Calculations on IrNiSi4 [R-3m] (at 2 GPa) with DFT-PBEsol (remark: doubtful) yield a c lattice constant of 19.17 angstrom.